Calculated properties

aqueous [Ti(C5HF6O2)(OH)3(H2O)], octahedral, singlet, ligand bound by 2 carbonyl O; ligand, in any protonation state: hexafluoroacetylacetonate / B3LYP-D4/C-PCM with 12 explicit outer waters / mean bond length from Ti to the ligand's carbonyl O: 2.135 Å / mean Ti–OH bond distance: 1.841 Å / mean Ti–O(water) bond distance: 2.141 Å / hydrogen-bond number N_HB (donor: solute, acceptor: outer waters): 5 / number of hydrogen bonds donated to the solute by outer-shell water molecules: 5